First-principles data

Formula & Symmetry & Theory & Magnetic moment [μB/atom] \\
\hline
C7H12Cl3CuNO & P-1 & r2SCAN+rVV10 & 0.00 \\
CaNi2Ga2 & I4/mmm & DFT-r2SCAN & 0.00 \\
MnPaTeS2 & P21/m & DFT-r2SCAN & 0.00 \\
C20H34N4O18U2 & P-1 & r2SCAN+rVV10 & 0.00 \\